[PW91] ScInGaN₃ [P3m1], (0001) biaxial strain, ε = +0.75%: theoretical Eg = 1.6 eV